Simulation summary

1. Co$_3$HfSc$_2$ (space group P$\bar{3}$m1, No. 164): r2SCAN V$_{zz}$(Hf) -0.36 ×10²¹ V/m², asymmetry parameter η of the Hf EFG tensor 0.00, magnitude of the Hf quadrupole coupling constant 28.9 MHz, max. NQR freq. (Hf) 6.20 MHz